Computed values

formula  case  theory  remark  result
O vacancy near the interface of amorphous Al$_2$O$_3$ on monolayer MoS$_2$  6.2 Å deep in the a-Al$_2$O$_3$ layer measured from interface 1, bonded to 3 Al  HSE06+D3(BJ)  one site in one model  total spin moment in charge state +1 1 μ_B; minimum aluminum–aluminum separation across the vacancy in the +1 charge state 3.08 Å; largest Hirshfeld-projected spin on any one atom, an Al atom, charge state +1 0.34 μ_B
substitutional nitrogen (N_O) with additional hydrogen near the a-Al$_2$O$_3$/a-InGaZnO$_4$ heterointerface  z = 0.2 Å into amorphous InGaZnO$_4$, with z = 0 at interface 1  HSE06  one site in one model; the passivant doesn't stay bonded at the defect  total spin moment in charge state +3 1 μ_B; largest Hirshfeld-projected spin on any one atom, an N atom, charge state +3 0.62 μ_B
hydrogen at an interstitial site near the junction of orthorhombic-phase HfO$_2$(100) and amorphous SiO$_2$  d = 1.9 Å from interface 1 into a-SiO$_2$, bonding: 1 O (q = +1), 1 Si (q = -1)  HSE06  one site in one model; its depth differs with its charge  total spin moment in charge state -1 0.00 μ_B; nearest-neighbor distance of the H atom, to Si, charge state -1 1.480 Å; IAO-based partial atomic charge on H at total charge -1 -0.16 e
Ga adatom on a freestanding 2H-MoS$_2$ monolayer  -  HSE06  such sites, shapes and spins missed their lab check  M$_{tot}$ (spin only, q = +1) 0.0 μ_B; shortest Ga–S interatomic distance at charge +1 2.76 Å; z(Ga) − z(outer atomic plane), charge state q = +1 2.05 Å; Bader charge of the Ga atom in charge state +1 0.76 e; M$_{tot}$ (spin only, q = 0) 1 μ_B; shortest Ga–S interatomic distance at charge 0 2.70 Å
As dangling bond (backed by two Ga and one Al) with S in place of the As near the interface of Al2O3 on As-terminated GaAs(001)  in GaAs, 1.0 Å from the lower As-terminated GaAs(001)/Al$_2$O$_3$ interface (no. 2)  HSE06  one site in one model  total spin moment in charge state +2 0.00 μ_B; nearest-neighbor distance of the S atom, to As, charge state +2 2.348 Å; IAO-based partial atomic charge on S at total charge +2 -0.17 e
regular Si-Si bond with an added F atom near the SiO$_2$/Si$_{0.75}$Ge$_{0.25}$(001) interface, Si$_{0.75}$Ge$_{0.25}$ strained to Si  depth in Si$_{0.75}$Ge$_{0.25}$ = 1.5 Å, relative to interface 1  HSE06  one site in one model; the passivant doesn't stay bonded at the defect; the defect moves or rebonds away from this site; its depth differs with its charge  total spin moment in charge state -1 0.00 μ_B; nearest-neighbor distance of the F atom, to Si, charge state -1 1.605 Å; IAO-based partial atomic charge on F at total charge -1 -0.54 e
V_Si(H)_3 complex in the near-interface region of Si$_4$O$_5$N$_2$ on Si(001)  3.4 Å deep in Si, measured from interface 1  HSE06  one site in one model  total spin moment in charge state -1 0.00 μ_B
one hydrogen atom on suspended monolayer 1H-MoS$_2$ with a single top-side sulfur vacancy  where it ends up when dropped from above  RPBE-D3(0) on r²SCAN+rVV10 geometries  -  total m$_{spin}$ 1 μ_B
an In dangling bond (backed by two P and one O) with added H near the interface of HfO2 on In-terminated InP(001)  1.0 Å into the InP from interface 2, the lower cation-terminated (001) face of InP against HfO2  HSE06  one site in one model  total spin moment in charge state 0 0.00 μ_B
an N vacancy near the interface of Si3N4 on GaN(1-100)  1.3 Å into the amorphous Si3N4 from interface 2, at a site bonded to 3 Si  HSE06  one site in one model; the defect moves or rebonds away from this site  total spin moment in charge state +2 1 μ_B; minimum silicon–silicon separation across the vacancy in the +2 charge state 3.25 Å; largest Hirshfeld-projected spin on any one atom, an Si atom, charge state +2 0.53 μ_B
C vacancy near the interface of a SiO$_2$ layer on 4H-SiC(1$\bar{1}$00)  in 4H-SiC, 3.8 Å from interface 2, site coordinated by 4 Si  HSE06  one site in one model  total spin moment in charge state +1 1 μ_B; minimum silicon–silicon separation across the vacancy in the +1 charge state 3.03 Å; largest Hirshfeld-projected spin on any one atom, an Si atom, charge state +1 0.24 μ_B
Si dangling bond (backed by three O) with added F near the interface of SiO2 on Si0.5Ge0.5(001) strained to Si  z = 3.2 Å into amorphous SiO$_2$, with z = 0 at interface 2  HSE06  one site in one model  total spin moment in charge state 0 0.00 μ_B; nearest-neighbor distance of the F atom, to Si, charge state 0 1.575 Å; IAO-based partial atomic charge on F at total charge 0 -0.55 e